Calculated properties

| formula | case | theory | remark | minimum Zn–Zn separation [Å] | nearest-neighbour Zn–Cu spacing (minimum) [Å] | Bader-analysis charge state of the zinc solute (negative = electrons gained) [e] | extra boundary-normal displacement of the grains compared with the clean boundary (positive = expansion) [Å] |
|---|---|---|---|---|---|---|---|
| Zn at the symmetric Σ9 (114)[1-10] tilt GB in Cu (fcc) | substitutional at Cu site, 3.69 solute atoms/nm² | r²SCAN | a lower structure may exist | 2.53 | 2.64 | 0.22 | 0.05 |